Computed values

DFT-LDA predicts that the AbBcBbA BcCaCcB → AbBcBbA CaAbAaC interlayer slide in parallel bilayer WSi2N4 (with +4% biaxial strain applied, stacking notation starts at the bottom, capitals mark anions) (remark: not checked against measurements) has a 2D elastic constant C11 of one layer of 448.1 N/m and a 2D elastic constant C12 of one layer of 99.4 N/m.
DFT-LDA gives the AbBcBbA BcCaCcB → AbBcBbA CaAbAaC interlayer slide in parallel bilayer MoSi2N4 (at 8 GPa vertical pressure, sites listed from the bottom up, capitals for anions) (remark: not checked against measurements) a 2D elastic constant C11 of one layer of 560.1 N/m and a 2D elastic constant C12 of one layer of 168.8 N/m.